Crystal  Space group  Theory  N(E) within ~0.4 eV of EF [states/eV per atom]
Mo3 Nb1 S7 Se1  P3m1  DFT-r2SCAN  0.189